First-principles data

According to HSE06 hybrid DFT, the point defect Nb_Hf in orthorhombic hafnium(IV) oxide in Pca21 (remark: the carriers may be the host's own; a charge may not be stable; a further charge may be stable; this method missed its lab check) has a lowest stable net charge of -5 e.
According to HSE06 hybrid DFT, one extra H2O molecule (intact or dissociated into two OH groups) in amorphous In-Ga-Zn-O (In:Ga:Zn = 1:3:6) (at a site beside a void where it rests at charge 0 as two hydroxyls, with O bonded to Zn at 2.01 Å, Zn at 2.22 Å, In at 2.28 Å, and O bonded to Ga at 2.06 Å, In at 2.17 Å, In at 2.20 Å, Fermi level at the conduction band minimum, against water vapour) (remark: a learned potential made the glass; not checked against measurements, and a related check on crystals missed; without dispersion; one site in one model) has a formation energy of the defect in the 0 charge state of -0.73 eV.